1. AgVHf (P4/nmm): DFT (r2SCAN) density of states within about 0.2 eV of the Fermi level 0.954 states/eV per atom
2. Co₃MnHf₂ (R3̄m), (0001) plane strained biaxially by -0.5%: hybrid DFT (HSE06) magnetic moment 0.97 μB/atom
3. GaZnNb (P6₃/mmc): DFT (PBEsol) formation energy -0.16 eV/atom
4. Ta₃Zn₂O₈ (C2/m): DFT (LDA) volume 11.6 Å³/atom
5. Ru2CuAl (P4/mmm): vdW-DF-C09 elastic Debye temperature 491.1 K
6. NiCo6Ge (P-6m2), +1.5% biaxial strain in the (0001) plane: DFT (r2SCAN) magnetic moment 1.37 μB/atom
7. Sn₂CdPbTe₄ (P2/m): PET-OMAD-S (machine-learned potential) (remark: without LO-TO splitting) highest zone-center phonon 119 cm-1
8. O3-ScNaO₂: DFT (PBEsol) hole mass (harmonic mean over directions) 0.965 m_e